Calculated properties

| compound | system | theory | remark | result |
|---|---|---|---|---|
| clean monoclinic HfO2(-111) slab | C atom (bonded to O and Co) of intact adsorbed CoCp(CO)2, adsorbed at an areal density of 0.76/nm² | HSE06 ΔSCF on r2SCAN+rVV10 geometries | not checked against measurements; less sure, as electrons probably drifted into a level that the hole pulls down | core-level C 1s binding-energy shift (relative to C bonded to O and Co in gaseous CoCp(CO)2) -1.31 eV |
| (101) facet of SiO2 in the α-cristobalite phase capped with 4.9 F per nm² | C atom (bonded to 2 H, N and C; C-N 1.49 Å, C-C 1.52 Å) of intact adsorbed Hf(NEtMe)4, adsorbed at an areal density of 0.61/nm² | HSE06 ΔSCF on r2SCAN+rVV10 geometries | not checked against measurements | ΔBE(C 1s) vs. gas-phase TEMAHf (reference C bonded to 2 H, N and C) 1.09 eV |